Relaxed structures from a DFT study of the reaction N-Si(SiCl3)(NH2)2* + NH3 → N-Si(NH2)3* + SiHCl3 (co-reactant's ligand exchange; following N-H* + Si2Cl6 → N-Si(SiCl3)Cl2* + HCl and then N-Si(SiCl3)Cl2* + NH3 → N-Si(SiCl3)Cl(NH2)* + HCl and then N-Si(SiCl3)Cl(NH2)* + NH3 → N-Si(SiCl3)(NH2)2* + HCl; the grafted Si is bonded to one NH of the surface; SiCl3 = trichlorosilyl) on β-Si3N4(0001) with 6.0 NH2 and 6.0 NH per nm²

They can include metastable forms, forms that only their symmetry keeps from distorting, and reference structures, such as a clean host or a free molecule. Many lattices were held, and may come from another functional. Learned potentials proposed many of the starting structures, and made any amorphous part.

A slab (5 Cl, 44 H, 69 N and 47 Si atoms), relaxed in r2SCAN+rVV10 with the first 60 atoms held:
165
Lattice="13.1581 0 0 -6.5791 11.3953 0 0 0 25" pbc="T T F"
H 10.907 0.976 6
H 6.859 1.361 6
H 1.971 1.461 6
H 4.328 4.775 6
H 0.28 5.159 6
H 8.55 5.26 6
H -2.251 8.573 6
H 6.859 8.958 6
H 1.971 9.058 6
H 4.546 1.866 6.36
H -0.657 2.727 6.36
H 9.269 3.005 6.359
H -2.033 5.664 6.36
H 5.922 6.525 6.36
H 2.689 6.803 6.359
H 4.546 9.463 6.36
H -0.657 10.323 6.36
H -3.89 10.602 6.359
N 8.772 0 7.197
Si 10.487 0.212 7.197
Si 7.731 1.379 7.197
Si 1.52 2.207 7.197
N -0.203 2.392 7.197
N 4.609 2.426 7.197
N 8.752 2.779 7.197
N 2.193 3.798 7.197
Si 3.908 4.011 7.197
Si 1.152 5.177 7.197
Si 8.099 6.006 7.197
N -1.97 6.225 7.197
N 6.376 6.191 7.197
N 2.173 6.577 7.197
N -4.386 7.597 7.197
Si -2.672 7.809 7.197
Si 7.731 8.975 7.197
Si 1.52 9.804 7.197
N -0.203 9.989 7.197
N 4.609 10.023 7.197
N -4.406 10.375 7.197
N 4.386 0 8.649
N 10.985 1.02 8.649
N 1.97 1.372 8.649
N 6.783 1.406 8.649
Si 5.059 1.591 8.649
Si -1.152 2.42 8.649
Si 9.251 3.586 8.649
N -2.193 3.799 8.649
N 4.406 4.818 8.649
N 0.203 5.205 8.649
N 8.549 5.171 8.649
Si -1.52 5.389 8.649
Si 5.427 6.218 8.649
Si 2.672 7.384 8.649
N 4.386 7.597 8.649
N -2.173 8.617 8.649
N 1.97 8.969 8.649
N 6.782 9.003 8.649
Si 5.059 9.188 8.649
Si -1.152 10.017 8.649
Si -3.908 11.183 8.649
Si 10.493 0.201 10.102
Si 7.738 1.389 10.104
Si 1.505 2.209 10.101
N -0.22 2.392 10.094
N 4.619 2.414 10.094
N 8.761 2.79 10.094
N 2.191 3.8 10.13
Si 3.913 3.998 10.1
Si 1.157 5.189 10.102
Si 8.086 6.006 10.102
N -1.962 6.211 10.093
N 6.361 6.19 10.093
N 2.182 6.591 10.095
N -4.386 7.597 10.129
Si -2.665 7.797 10.1
Si 7.739 8.988 10.1
Si 1.505 9.802 10.105
N -0.219 9.987 10.095
N 4.613 10.008 10.095
N -4.4 10.391 10.093
N 2.193 11.392 10.136
N 4.385 0.003 11.64
N 10.992 0.999 11.556
N 1.953 1.381 11.554
N 6.797 1.419 11.558
Si 5.078 1.587 11.555
Si -1.163 2.409 11.557
Si 9.246 3.601 11.557
N -2.193 3.8 11.645
N 4.41 4.801 11.553
N 0.216 5.233 11.558
N 8.528 5.172 11.555
Si -1.507 5.389 11.557
Si 5.419 6.203 11.553
Si 2.675 7.397 11.55
N 4.39 7.596 11.644
N -2.169 8.601 11.55
N 1.943 8.965 11.571
N 6.794 9.02 11.551
Si 5.077 9.184 11.553
Si -1.169 10.008 11.554
Si -3.913 11.203 11.553
N -0.152 2.433 12.932
N 4.567 2.449 12.937
N 8.757 2.721 12.937
N 6.419 6.22 12.935
N -2.026 6.256 12.934
N -0.167 10.033 12.939
N 4.554 10.047 12.933
N -4.405 10.328 12.931
Si 10.478 0.231 13.025
Si 7.72 1.367 13.028
Si 1.541 2.214 13.019
Si 3.904 4.018 13.016
Si 1.142 5.16 13.021
Si 8.114 6.007 13.018
N 2.205 6.519 12.954
Si -2.693 7.829 13.012
Si 7.725 8.968 13.012
Si 1.521 9.825 13.018
N 2.197 3.805 13.178
N 8.762 7.598 13.169
N 2.193 11.393 13.191
H 3.025 6.348 13.549
H 4.149 1.817 13.622
H 9.512 2.678 13.623
H -0.492 3.11 13.617
H -2.446 5.624 13.618
H 6.08 6.901 13.617
H -3.646 10.273 13.614
H -0.51 10.716 13.617
H 4.236 9.414 13.661
H 1.9 7.867 14.106
N 10.935 1.141 14.41
N 6.725 1.286 14.432
N 2.108 1.386 14.422
N 4.336 4.942 14.405
N 0.134 5.112 14.415
N 8.676 5.179 14.423
N -2.278 8.753 14.403
N 1.957 8.863 14.421
N 6.733 8.91 14.423
H 11.915 1.366 14.517
H 5.311 5.164 14.549
H -0.547 5.853 14.523
H 1.807 0.431 14.563
H 6.054 2.025 14.586
H 8.37 4.226 14.565
H -1.302 8.963 14.557
H 6.11 9.687 14.596
H 10.524 0.826 15.278
H 7.21 1.033 15.284
H 2.064 1.921 15.279
H 3.88 4.676 15.267
H 0.624 4.94 15.283
H 8.637 5.714 15.281
H -2.709 8.438 15.263
H 7.233 8.659 15.266
Si 1.828 9.023 16.079
Cl 5.018 7.424 16.832
Cl 2.433 10.874 16.754
Cl -0.065 8.777 16.877
Cl 2.293 5.599 17.283
Si 3.054 7.507 17.374
Cl 2.942 8.099 19.321

A slab (5 Cl, 44 H, 69 N and 47 Si atoms), relaxed in r2SCAN+rVV10 with the first 60 atoms held:
165
Lattice="13.1581 0 0 -6.5791 11.3953 0 0 0 25" pbc="T T F"
H 10.907 0.976 6
H 6.859 1.361 6
H 1.971 1.461 6
H 4.328 4.775 6
H 0.28 5.159 6
H 8.55 5.26 6
H -2.251 8.573 6
H 6.859 8.958 6
H 1.971 9.058 6
H 4.546 1.866 6.36
H -0.657 2.727 6.36
H 9.269 3.005 6.359
H -2.033 5.664 6.36
H 5.922 6.525 6.36
H 2.689 6.803 6.359
H 4.546 9.463 6.36
H -0.657 10.323 6.36
H -3.89 10.602 6.359
N 8.772 0 7.197
Si 10.487 0.212 7.197
Si 7.731 1.379 7.197
Si 1.52 2.207 7.197
N -0.203 2.392 7.197
N 4.609 2.426 7.197
N 8.752 2.779 7.197
N 2.193 3.798 7.197
Si 3.908 4.011 7.197
Si 1.152 5.177 7.197
Si 8.099 6.006 7.197
N -1.97 6.225 7.197
N 6.376 6.191 7.197
N 2.173 6.577 7.197
N -4.386 7.597 7.197
Si -2.672 7.809 7.197
Si 7.731 8.975 7.197
Si 1.52 9.804 7.197
N -0.203 9.989 7.197
N 4.609 10.023 7.197
N -4.406 10.375 7.197
N 4.386 0 8.649
N 10.985 1.02 8.649
N 1.97 1.372 8.649
N 6.783 1.406 8.649
Si 5.059 1.591 8.649
Si -1.152 2.42 8.649
Si 9.251 3.586 8.649
N -2.193 3.799 8.649
N 4.406 4.818 8.649
N 0.203 5.205 8.649
N 8.549 5.171 8.649
Si -1.52 5.389 8.649
Si 5.427 6.218 8.649
Si 2.672 7.384 8.649
N 4.386 7.597 8.649
N -2.173 8.617 8.649
N 1.97 8.969 8.649
N 6.782 9.003 8.649
Si 5.059 9.188 8.649
Si -1.152 10.017 8.649
Si -3.908 11.183 8.649
Si 10.492 0.2 10.104
Si 7.739 1.39 10.102
Si 1.503 2.208 10.102
N -0.222 2.388 10.096
N 4.618 2.415 10.091
N 8.763 2.789 10.092
N 2.191 3.799 10.13
Si 3.912 3.998 10.099
Si 1.158 5.189 10.101
Si 8.087 6.006 10.101
N -1.962 6.212 10.093
N 6.362 6.19 10.092
N 2.182 6.592 10.096
N -4.385 7.597 10.13
Si -2.664 7.797 10.102
Si 7.74 8.987 10.1
Si 1.504 9.801 10.106
N -0.219 9.987 10.094
N 4.615 10.008 10.096
N -4.4 10.39 10.093
N 2.192 11.391 10.138
N 4.382 0.004 11.636
N 10.985 0.998 11.562
N 1.949 1.379 11.555
N 6.796 1.422 11.553
Si 5.076 1.588 11.551
Si -1.165 2.404 11.559
Si 9.249 3.6 11.553
N -2.19 3.797 11.644
N 4.408 4.804 11.55
N 0.217 5.228 11.555
N 8.533 5.172 11.553
Si -1.506 5.386 11.555
Si 5.42 6.204 11.553
Si 2.673 7.398 11.554
N 4.389 7.597 11.648
N -2.166 8.6 11.554
N 1.939 8.966 11.574
N 6.797 9.017 11.554
Si 5.08 9.184 11.554
Si -1.171 10.01 11.551
Si -3.915 11.203 11.554
N -0.158 2.418 12.938
N 4.553 2.451 12.927
N 8.762 2.718 12.93
N 6.428 6.221 12.931
N -2.019 6.253 12.934
N -0.172 10.042 12.935
N 4.557 10.051 12.932
N -4.403 10.326 12.934
Si 10.472 0.229 13.032
Si 7.716 1.371 13.024
Si 1.536 2.21 13.021
Si 3.898 4.021 13.011
Si 1.138 5.155 13.019
Si 8.122 6.006 13.017
N 2.197 6.517 12.954
Si -2.68 7.827 13.019
Si 7.731 8.961 13.015
Si 1.512 9.824 13.023
N 2.193 3.802 13.178
N -4.384 7.596 13.176
N 2.185 11.392 13.208
H 4.141 1.818 13.614
H 9.513 2.679 13.621
H -0.502 3.092 13.625
H -2.437 5.621 13.618
H 3.013 6.355 13.557
H 6.089 6.902 13.612
H -3.645 10.279 13.618
H -0.518 10.721 13.616
H 4.288 9.418 13.679
H 1.858 7.858 14.123
N 10.911 1.122 14.437
N 6.694 1.33 14.402
N 2.105 1.383 14.424
N 4.342 4.946 14.397
N 0.13 5.092 14.41
N 8.682 5.173 14.421
N -2.247 8.737 14.419
N 1.909 8.855 14.425
N 6.735 8.891 14.42
H 6.032 2.083 14.522
H 5.321 5.158 14.532
H -0.551 5.826 14.544
H 1.8 0.43 14.565
H 11.889 1.328 14.585
H 8.373 4.221 14.563
H -1.267 8.935 14.571
H 6.116 9.666 14.613
H 10.457 0.828 15.292
H 7.137 1.063 15.27
H 2.057 1.919 15.281
H 3.889 4.684 15.262
H 0.602 4.864 15.275
H 8.647 5.707 15.279
H -2.689 8.428 15.274
H 7.208 8.592 15.263
Si 2.188 9.07 16.054
Cl 4.182 9.212 16.576
Cl 1.319 10.763 16.843
Cl -0.639 7.121 17.224
Cl 2.294 5.581 17.252
Si 1.372 7.403 17.481
Cl 1.689 7.989 19.406

A slab (4 Cl, 46 H, 70 N and 47 Si atoms), relaxed in r2SCAN+rVV10 with the first 60 atoms held:
167
Lattice="13.1581 0 0 -6.5791 11.3953 0 0 0 25" pbc="T T F"
H 10.907 0.976 6
H 6.859 1.361 6
H 1.971 1.461 6
H 4.328 4.775 6
H 0.28 5.159 6
H 8.55 5.26 6
H -2.251 8.573 6
H 6.859 8.958 6
H 1.971 9.058 6
H 4.546 1.866 6.36
H -0.657 2.727 6.36
H 9.269 3.005 6.359
H -2.033 5.664 6.36
H 5.922 6.525 6.36
H 2.689 6.803 6.359
H 4.546 9.463 6.36
H -0.657 10.323 6.36
H -3.89 10.602 6.359
N 8.772 0 7.197
Si 10.487 0.212 7.197
Si 7.731 1.379 7.197
Si 1.52 2.207 7.197
N -0.203 2.392 7.197
N 4.609 2.426 7.197
N 8.752 2.779 7.197
N 2.193 3.798 7.197
Si 3.908 4.011 7.197
Si 1.152 5.177 7.197
Si 8.099 6.006 7.197
N -1.97 6.225 7.197
N 6.376 6.191 7.197
N 2.173 6.577 7.197
N -4.386 7.597 7.197
Si -2.672 7.809 7.197
Si 7.731 8.975 7.197
Si 1.52 9.804 7.197
N -0.203 9.989 7.197
N 4.609 10.023 7.197
N -4.406 10.375 7.197
N 4.386 0 8.649
N 10.985 1.02 8.649
N 1.97 1.372 8.649
N 6.783 1.406 8.649
Si 5.059 1.591 8.649
Si -1.152 2.42 8.649
Si 9.251 3.586 8.649
N -2.193 3.799 8.649
N 4.406 4.818 8.649
N 0.203 5.205 8.649
N 8.549 5.171 8.649
Si -1.52 5.389 8.649
Si 5.427 6.218 8.649
Si 2.672 7.384 8.649
N 4.386 7.597 8.649
N -2.173 8.617 8.649
N 1.97 8.969 8.649
N 6.782 9.003 8.649
Si 5.059 9.188 8.649
Si -1.152 10.017 8.649
Si -3.908 11.183 8.649
Si 10.493 0.2 10.103
Si 7.739 1.39 10.101
Si 1.505 2.208 10.102
N -0.22 2.39 10.095
N 4.617 2.414 10.092
N 8.762 2.79 10.093
N 2.192 3.799 10.13
Si 3.913 3.998 10.1
Si 1.159 5.189 10.102
Si 8.087 6.006 10.101
N -1.96 6.212 10.094
N 6.362 6.19 10.093
N 2.182 6.591 10.095
N -4.385 7.597 10.131
Si -2.664 7.797 10.101
Si 7.739 8.987 10.101
Si 1.504 9.802 10.104
N -0.219 9.988 10.094
N 4.615 10.008 10.096
N -4.4 10.39 10.094
N 2.193 11.392 10.136
Si -1.172 10.011 11.549
N 4.381 0.004 11.638
N 10.989 0.999 11.558
N 1.95 1.379 11.555
N 6.794 1.421 11.553
Si 5.075 1.588 11.552
Si -1.163 2.405 11.558
Si 9.251 3.602 11.553
N -2.189 3.798 11.644
N 4.412 4.8 11.552
N 0.218 5.227 11.557
N 8.534 5.174 11.553
Si -1.503 5.387 11.556
Si 5.421 6.204 11.554
Si 2.673 7.397 11.555
N 4.389 7.596 11.649
N -2.167 8.601 11.553
N 1.94 8.966 11.569
N 6.797 9.017 11.556
Si 5.079 9.183 11.556
Si -3.917 11.202 11.555
N -0.157 2.42 12.938
N 4.565 2.448 12.936
N 8.762 2.723 12.932
N 6.428 6.219 12.932
N -2.018 6.254 12.934
N -0.17 10.047 12.93
N 4.559 10.052 12.934
N -4.406 10.326 12.937
Si 10.475 0.231 13.027
Si 7.722 1.371 13.017
Si 1.537 2.21 13.021
Si 3.903 4.019 13.014
Si 1.143 5.155 13.021
Si 8.123 6.007 13.018
N 2.199 6.516 12.952
Si -2.681 7.827 13.017
Si 7.726 8.962 13.02
Si 1.517 9.827 13.016
N 8.769 0.001 13.185
N 2.198 3.799 13.176
N -4.385 7.599 13.179
H 4.147 1.817 13.621
H 9.52 2.671 13.616
H -0.498 3.095 13.624
H -2.435 5.622 13.619
H 3.009 6.367 13.563
H 6.088 6.9 13.613
H -3.65 10.285 13.624
H -0.517 10.725 13.608
H 4.27 9.421 13.676
H 1.868 7.887 14.181
N 10.901 1.133 14.431
N 6.731 1.326 14.432
N 2.105 1.383 14.426
N 4.342 4.942 14.401
N 0.139 5.088 14.416
N 8.687 5.176 14.421
N -2.233 8.732 14.419
N 1.916 8.889 14.431
N 6.728 8.886 14.426
H 6.079 2.093 14.54
H 5.319 5.159 14.545
H -1.242 8.894 14.545
H 1.789 0.434 14.57
H 11.88 1.338 14.577
H 8.388 4.22 14.558
H -0.539 5.825 14.55
H 6.097 9.651 14.62
H 10.463 0.802 15.282
H 7.29 1.192 15.268
H 2.05 1.925 15.28
H 3.874 4.7 15.263
H 0.621 4.876 15.279
H 8.646 5.707 15.281
H -2.647 8.387 15.276
H 7.201 8.588 15.268
Si 2.112 9.241 16.057
H 0.322 10.77 16.219
N 1.274 10.648 16.541
Cl 4.071 9.558 16.678
Cl -0.576 7.123 17.231
Cl 2.397 5.676 17.304
Si 1.436 7.49 17.46
H 1.384 10.977 17.491
Cl 1.703 8.124 19.394

A slab (4 Cl, 46 H, 70 N and 47 Si atoms), relaxed in r2SCAN+rVV10 with the first 60 atoms held:
167
Lattice="13.1581 0 0 -6.5791 11.3953 0 0 0 25" pbc="T T F"
H 10.907 0.976 6
H 6.859 1.361 6
H 1.971 1.461 6
H 4.328 4.775 6
H 0.28 5.159 6
H 8.55 5.26 6
H -2.251 8.573 6
H 6.859 8.958 6
H 1.971 9.058 6
H 4.546 1.866 6.36
H -0.657 2.727 6.36
H 9.269 3.005 6.359
H -2.033 5.664 6.36
H 5.922 6.525 6.36
H 2.689 6.803 6.359
H 4.546 9.463 6.36
H -0.657 10.323 6.36
H -3.89 10.602 6.359
N 8.772 0 7.197
Si 10.487 0.212 7.197
Si 7.731 1.379 7.197
Si 1.52 2.207 7.197
N -0.203 2.392 7.197
N 4.609 2.426 7.197
N 8.752 2.779 7.197
N 2.193 3.798 7.197
Si 3.908 4.011 7.197
Si 1.152 5.177 7.197
Si 8.099 6.006 7.197
N -1.97 6.225 7.197
N 6.376 6.191 7.197
N 2.173 6.577 7.197
N -4.386 7.597 7.197
Si -2.672 7.809 7.197
Si 7.731 8.975 7.197
Si 1.52 9.804 7.197
N -0.203 9.989 7.197
N 4.609 10.023 7.197
N -4.406 10.375 7.197
N 4.386 0 8.649
N 10.985 1.02 8.649
N 1.97 1.372 8.649
N 6.783 1.406 8.649
Si 5.059 1.591 8.649
Si -1.152 2.42 8.649
Si 9.251 3.586 8.649
N -2.193 3.799 8.649
N 4.406 4.818 8.649
N 0.203 5.205 8.649
N 8.549 5.171 8.649
Si -1.52 5.389 8.649
Si 5.427 6.218 8.649
Si 2.672 7.384 8.649
N 4.386 7.597 8.649
N -2.173 8.617 8.649
N 1.97 8.969 8.649
N 6.782 9.003 8.649
Si 5.059 9.188 8.649
Si -1.152 10.017 8.649
Si -3.908 11.183 8.649
Si 10.493 0.201 10.103
Si 7.738 1.39 10.102
Si 1.505 2.208 10.102
N -0.22 2.39 10.094
N 4.617 2.414 10.092
N 8.761 2.79 10.093
N 2.193 3.799 10.13
Si 3.913 3.999 10.1
Si 1.159 5.189 10.102
Si 8.087 6.006 10.101
N -1.96 6.213 10.093
N 6.361 6.19 10.093
N 2.183 6.591 10.095
N -4.385 7.597 10.13
Si -2.665 7.797 10.101
Si 7.739 8.987 10.102
Si 1.505 9.802 10.104
N -0.219 9.989 10.094
N 4.615 10.008 10.096
N -4.401 10.39 10.093
N 2.192 11.393 10.135
Si -1.172 10.011 11.549
N 4.38 0.004 11.638
N 10.989 1 11.558
N 1.949 1.379 11.556
N 6.792 1.423 11.556
Si 5.072 1.588 11.552
Si -1.162 2.406 11.558
Si 9.252 3.603 11.553
N -2.188 3.8 11.642
N 4.413 4.799 11.553
N 0.219 5.228 11.556
N 8.534 5.174 11.553
Si -1.502 5.388 11.556
Si 5.421 6.203 11.555
Si 2.673 7.397 11.555
N 4.389 7.595 11.648
N -2.167 8.601 11.553
N 1.94 8.966 11.567
N 6.797 9.016 11.555
Si 5.079 9.183 11.555
Si -3.918 11.201 11.555
N -0.159 2.419 12.94
N 4.559 2.445 12.938
N 8.769 2.721 12.931
N 6.428 6.218 12.934
N -2.017 6.255 12.934
N -0.167 10.048 12.929
N 4.561 10.052 12.934
N -4.407 10.325 12.937
Si 10.477 0.231 13.027
Si 7.725 1.372 13.015
Si 1.535 2.209 13.021
Si 3.901 4.019 13.016
Si 1.143 5.156 13.021
Si 8.123 6.007 13.018
N 2.199 6.515 12.951
Si -2.681 7.827 13.017
Si 7.725 8.961 13.02
Si 1.52 9.827 13.015
N 8.77 0.002 13.182
N 2.196 3.799 13.175
N -4.385 7.598 13.177
H 4.124 1.814 13.614
H 9.53 2.667 13.612
H -0.501 3.093 13.627
H -2.432 5.623 13.62
H 3.008 6.368 13.564
H 6.088 6.899 13.615
H -3.65 10.282 13.621
H -0.525 10.708 13.619
H 4.268 9.422 13.675
H 1.875 7.891 14.181
N 10.899 1.128 14.436
N 2.106 1.382 14.425
N 6.737 1.355 14.441
N 4.337 4.942 14.404
N 0.139 5.089 14.417
N 8.689 5.175 14.419
N -2.239 8.737 14.417
N 1.927 8.893 14.427
N 6.728 8.883 14.425
H 6.047 2.098 14.473
H 1.794 0.432 14.57
H 11.877 1.33 14.589
H 8.392 4.218 14.553
H 5.312 5.161 14.554
H -0.536 5.828 14.552
H -1.25 8.892 14.563
H 6.095 9.645 14.623
H 10.454 0.792 15.282
H 7.324 1.384 15.269
H 2.058 1.922 15.28
H 3.863 4.704 15.264
H 0.624 4.879 15.28
H 8.65 5.702 15.281
H -2.673 8.409 15.271
H 7.198 8.579 15.268
H 0.467 10.95 16.047
Si 2.116 9.255 16.053
N 1.341 10.703 16.497
Cl 4.088 9.466 16.688
Cl -0.628 7.155 17.204
Cl 2.351 5.73 17.34
Si 1.375 7.54 17.466
H 1.383 11.029 17.451
Cl 1.602 8.204 19.395

A slab (4 Cl, 46 H, 70 N and 47 Si atoms), relaxed in r2SCAN+rVV10 with the first 60 atoms held:
167
Lattice="13.1581 0 0 -6.5791 11.3953 0 0 0 25" pbc="T T F"
H 10.907 0.976 6
H 6.859 1.361 6
H 1.971 1.461 6
H 4.328 4.775 6
H 0.28 5.159 6
H 8.55 5.26 6
H -2.251 8.573 6
H 6.859 8.958 6
H 1.971 9.058 6
H 4.546 1.866 6.36
H -0.657 2.727 6.36
H 9.269 3.005 6.359
H -2.033 5.664 6.36
H 5.922 6.525 6.36
H 2.689 6.803 6.359
H 4.546 9.463 6.36
H -0.657 10.323 6.36
H -3.89 10.602 6.359
N 8.772 0 7.197
Si 10.487 0.212 7.197
Si 7.731 1.379 7.197
Si 1.52 2.207 7.197
N -0.203 2.392 7.197
N 4.609 2.426 7.197
N 8.752 2.779 7.197
N 2.193 3.798 7.197
Si 3.908 4.011 7.197
Si 1.152 5.177 7.197
Si 8.099 6.006 7.197
N -1.97 6.225 7.197
N 6.376 6.191 7.197
N 2.173 6.577 7.197
N -4.386 7.597 7.197
Si -2.672 7.809 7.197
Si 7.731 8.975 7.197
Si 1.52 9.804 7.197
N -0.203 9.989 7.197
N 4.609 10.023 7.197
N -4.406 10.375 7.197
N 4.386 0 8.649
N 10.985 1.02 8.649
N 1.97 1.372 8.649
N 6.783 1.406 8.649
Si 5.059 1.591 8.649
Si -1.152 2.42 8.649
Si 9.251 3.586 8.649
N -2.193 3.799 8.649
N 4.406 4.818 8.649
N 0.203 5.205 8.649
N 8.549 5.171 8.649
Si -1.52 5.389 8.649
Si 5.427 6.218 8.649
Si 2.672 7.384 8.649
N 4.386 7.597 8.649
N -2.173 8.617 8.649
N 1.97 8.969 8.649
N 6.782 9.003 8.649
Si 5.059 9.188 8.649
Si -1.152 10.017 8.649
Si -3.908 11.183 8.649
Si 10.491 0.2 10.099
Si 7.737 1.385 10.102
Si 1.505 2.208 10.102
N -0.22 2.392 10.095
N 4.619 2.413 10.095
N 8.761 2.788 10.096
N 2.193 3.799 10.129
Si 3.914 3.997 10.101
Si 1.16 5.189 10.102
Si 8.087 6.011 10.099
N -1.961 6.212 10.094
N 6.361 6.19 10.094
N 2.181 6.593 10.096
N -4.385 7.6 10.127
Si -2.664 7.798 10.101
Si 7.74 8.989 10.101
Si 1.504 9.801 10.104
N -0.22 9.987 10.094
N 4.618 10.01 10.095
N -4.401 10.392 10.094
N 2.193 11.39 10.129
Si 9.247 3.609 11.546
N 4.381 0.003 11.641
N 10.984 1.005 11.551
N 1.95 1.378 11.556
N 6.797 1.408 11.555
Si 5.079 1.586 11.556
Si -1.164 2.408 11.557
N -2.192 3.801 11.648
N 4.411 4.798 11.555
N 0.218 5.225 11.558
N 8.541 5.186 11.552
Si -1.502 5.388 11.555
Si 5.415 6.202 11.554
Si 2.671 7.401 11.555
N 4.389 7.598 11.648
N -2.167 8.599 11.553
N 1.943 8.971 11.569
N 6.797 9.013 11.555
Si 5.081 9.184 11.553
Si -1.169 10.01 11.552
Si -3.916 11.201 11.557
N -0.155 2.427 12.937
N 4.578 2.45 12.941
N 8.72 2.745 12.921
N 6.42 6.211 12.935
N -2.017 6.255 12.935
N 2.198 6.516 12.946
N -0.168 10.04 12.934
N 4.57 10.058 12.931
N -4.41 10.324 12.938
Si 10.47 0.227 13.015
Si 7.713 1.372 13.03
Si 1.541 2.21 13.021
Si 3.906 4.017 13.022
Si 1.148 5.157 13.019
Si 8.113 6.011 13.013
Si -2.683 7.828 13.017
Si 7.722 8.961 13.023
Si 1.521 9.831 13.021
N 8.769 0.012 13.167
N 2.199 3.798 13.176
N -4.386 7.595 13.177
H 4.168 1.819 13.63
H -0.487 3.107 13.623
H -2.377 5.618 13.643
H 2.998 6.387 13.574
H 6.081 6.89 13.618
H -3.65 10.274 13.619
H -0.516 10.712 13.619
H 9.213 3.05 13.75
H 4.246 9.423 13.655
H 1.868 7.909 14.173
N 2.105 1.381 14.424
N 4.327 4.933 14.414
N 0.148 5.102 14.427
N 8.631 5.173 14.448
N -2.253 8.743 14.406
N 1.966 8.907 14.417
N 6.723 8.88 14.428
N 11.015 0.927 14.504
H 12.005 1.152 14.489
N 6.767 1.303 14.457
H -1.28 8.981 14.536
H 1.809 0.425 14.566
H 5.286 5.191 14.585
H -0.48 5.883 14.566
H 6.094 9.646 14.624
H 6.07 2.002 14.661
H 8.068 4.378 14.725
H 10.523 1.751 14.828
H 8.739 5.794 15.241
H 7.205 0.914 15.283
H 2.069 1.915 15.282
H 3.817 4.751 15.267
H 0.665 4.922 15.28
H -2.677 8.462 15.28
H 7.197 8.58 15.271
H 3.486 11.172 15.797
Si 2.211 9.156 16.067
N 2.84 10.677 16.426
Cl 3.352 7.53 16.729
Cl -1.04 10.431 17.096
Cl -0.625 7.156 17.306
H 2.994 10.928 17.392
Si 0.35 8.962 17.472
Cl 0.923 9.174 19.431
